First-principles data

gaseous SnF4(thf), name: tetrafluoro(tetrahydrofuran)tin
functional: binary-encounter-Bethe (BEB) theory on Hartree-Fock orbitals with an ωB97M-V threshold
remark: this method missed its lab check
total electron-impact ionization cross section at the peak: 16.3 Å²

gallium nitride, pair made of a phosphorus atom occupying a nitrogen lattice site and a nitrogen vacancy, defect charge +3, Cs point symmetry
functional: HSE06 at r2SCAN's lattice
average P–Ga bond length over 4 bonds to the defect P: 2.222 Å

reaction Co(acac)3(g) + 2 SiH4(g) → CoSi2(s) + 3 CH3CCH(g) + 6 CO(g) + 17/2 H2(g), acac: acetylacetonate
functional: RPBE//rev-vdW-DF2
remark: this method missed its lab check, putting depositions too far uphill
reaction energy (electronic): 10.81 eV
ΔG$_{rxn}$ (200 °C, each gas at 1 bar): -1.05 eV
ΔG$_{rxn}$ (300 °C, each gas at 1 bar): -3.15 eV
ΔG$_{rxn}$ (400 °C, each gas at 1 bar): -5.26 eV

(La, H)-codoped Hf$_{0.5}$Zr$_{0.5}$O$_2$ in the antipolar Pbca structure (3.12% cation and 1.56% anion substitution, respectively), zero external stress, random alloy modelled by one Zr$_{16}$Hf$_{15}$LaO$_{63}$H SQS
functional: r2SCAN
remark: not checked against measurements
energy difference from the polar Pca2_1 phase, E − E(Pca2_1): -8.9 meV per formula unit

HZO (space group Pc), pair made of a gallium atom occupying a hafnium lattice site and a titanium atom occupying a hafnium lattice site, polar orthorhombic phase, alternating Hf/Zr (001) layers, charge state -1
functional: r2SCAN
remark: such values missed their lab check
initial-state ΔE$_B$(O 1s) w.r.t. perfect crystal (one atom at r = 3.9 Å from defect center, higher-valued of 2 site types at this r): -0.08 eV
initial-state O 1s core-level shift ΔE$_B$ with respect to the perfect crystal for the atom at 4.2 Å from the defect centre: -0.59 eV
initial-state O 1s core-level shift ΔE$_B$ with respect to the perfect crystal for the atom at 6.4 Å from the defect centre: -0.23 eV

gas-phase formation of MoOF$_3$I and SiH$_2$FI from MoOF$_4$ and SiH$_2$I$_2$ via ligand exchange
functional: PW6B95-D3(BJ)//ωB97X-D3(BJ)
remark: not checked against measurements
298 K reaction enthalpy: -35.5 kJ/mol

SiO$_2$ on Si$_{0.75}$Ge$_{0.25}$(001) coherently strained to Si, Si dangling bond (backed by two Si and one Ge, a centre of the Pb family) with B in place of the Si near the interface, within Si$_{0.75}$Ge$_{0.25}$, 0.9 Å from interface no. 1
functional: HSE06
remark: one site in one model
spin-only total magnetic moment of the supercell, charge state 0: 0.00 μ_B
B–Si bond length, the shortest bond of the B atom, in charge state 0: 1.975 Å
partial charge of the boron atom from intrinsic atomic orbitals, charge state 0: -0.48 e

antipolar o-Hf$_{0.5}$Zr$_{0.5}$O$_2$ (Pbca) with 6.25% of cation sites occupied by Ge and 6.25% by Ti, zero external stress, random alloy modelled by one Hf$_{14}$Zr$_{14}$Ge$_2$Ti$_2$O$_{64}$ SQS
functional: r2SCAN+rVV10
remark: not checked against measurements
shortest lattice parameter of the pseudocubic cell: 4.973 Å
middle pseudocubic lattice parameter: 5.040 Å
longest pseudocubic axis: 5.200 Å